V6AlSb (space group Pm-3)
functional: LDA
DOS within ~0.2 eV of EF: 1.563 states/eV per atom

ordered Ta0.5Nb0.5As0.5P0.5 (space group Imm2)
functional: rSCAN
DOS within ~0.2 eV of EF: 0.164 states/eV per atom

AlCu (space group R-3m), (10-10) in-plane biaxial strain of +1%, no out-of-plane cell relaxation
functional: PBE
DOS within ~0.2 eV of EF: 0.322 states/eV per atom
E_strained − E_unstrained: 1.868 meV per atom
mean in-plane stress (negative in compression): 2.276 GPa

PtCoNiSi6 (space group I4mm)
functional: RPBE
DOS within ~0.2 eV of EF: 0.166 states/eV per atom

SiMoO5 (space group Amm2)
functional: r2SCAN
DOS within ~0.2 eV of EF: 0.161 states/eV per atom

Sn2NO (space group R-3m)
functional: r2SCAN
DOS within ~0.2 eV of EF: 0.413 states/eV per atom
average band velocity magnitude at EF: 6.863 10⁵ m/s

Co3SeSi2S (space group R3m)
functional: PBE
DOS within ~0.2 eV of EF: 0.540 states/eV per atom
near-EF spin polarization: 23.90 %
maximum site-projected spin moment: 0.250 Bohr magnetons

TiMoCo6 (space group P-6m2), biaxially strained by +2.4% in the (0001) plane
functional: PBEsol
DOS within ~0.2 eV of EF: 1.022 states/eV per atom
E_strained − E_unstrained: 20.92 meV per atom
mean in-plane stress (negative in compression): 11.81 GPa

Fe2Co3Ni3 (space group P4mm), (110) in-plane biaxial strain of +4.5%, no out-of-plane cell relaxation
functional: PBEsol
DOS within ~0.2 eV of EF: 0.902 states/eV per atom
near-EF spin polarization: -64.00 %
maximum site-projected spin moment: 2.792 Bohr magnetons
E_strained − E_unstrained: 60.70 meV per atom
mean in-plane stress (negative in compression): 18.70 GPa

TaNb2 (space group Fmmm), biaxially strained by -1.6% in the (001) plane
functional: revPBE
DOS within ~0.2 eV of EF: 1.452 states/eV per atom
average band velocity magnitude at EF: 4.614 10⁵ m/s

PdCoSi2 (space group Pmc21)
functional: r2SCAN
DOS within ~0.2 eV of EF: 0.273 states/eV per atom

InSnTe2 (space group P4/mmm)
functional: TPSS
DOS within ~0.2 eV of EF: 0.422 states/eV per atom
average band velocity magnitude at EF: 5.842 10⁵ m/s

body-centered cubic Ru
functional: LDA
DOS within ~0.2 eV of EF: 1.867 states/eV per atom
average band velocity magnitude at EF: 3.818 10⁵ m/s

In2BiBr (space group Imm2), biaxially strained by +0.75% in the (001) plane
functional: PBEsol
DOS within ~0.2 eV of EF: 0.319 states/eV per atom
average band velocity magnitude at EF: 6.677 10⁵ m/s
E_strained − E_unstrained: 1.000 meV per atom
mean in-plane stress (negative in compression): 0.561 GPa

Hf3P2S3 (space group P-62m)
functional: PBEsol
DOS within ~0.2 eV of EF: 0.153 states/eV per atom

ordered W0.6Mo0.4C (space group Cm), biaxially strained by +1.5% in the (100) plane
functional: PBE
DOS within ~0.2 eV of EF: 0.178 states/eV per atom

SnSiTe (space group P4/nmm), biaxially strained by +1.6% in the (001) plane
functional: rev-vdW-DF2
DOS within ~0.2 eV of EF: 0.460 states/eV per atom
mean in-plane stress (negative in compression): 1.562 GPa

ZnSnO2 (space group P-6m2)
functional: rev-vdW-DF2
DOS within ~0.2 eV of EF: 0.157 states/eV per atom

zinc-blende NiO (space group F-43m)
functional: PBEsol
DOS within ~0.2 eV of EF: 0.944 states/eV per atom
average band velocity magnitude at EF: 2.678 10⁵ m/s
near-EF spin polarization: -39.97 %
maximum site-projected spin moment: 1.341 Bohr magnetons
experiment: NiO (Fm-3m): ordered moment = 2 μB (for Ni, bulk)

TiRuAs (space group P-62m), under 2 GPa
functional: PW91
DOS within ~0.2 eV of EF: 0.797 states/eV per atom

MoNbCN (space group Pm)
functional: r2SCAN
DOS within ~0.2 eV of EF: 0.471 states/eV per atom

HgGeSe3, sheet
functional: r2SCAN
DOS within ~0.2 eV of EF: 0.451 states/eV per atom

Pt2AuAg (space group P2/m), shear strain of +5.4% between the [010] and [001] directions
functional: PBEsol
DOS within ~0.2 eV of EF: 0.500 states/eV per atom
E_strained − E_unstrained: 7.560 meV per atom
τ_shear: 2.830 GPa

NiAs-type TiS
functional: PBEsol
DOS within ~0.2 eV of EF: 0.556 states/eV per atom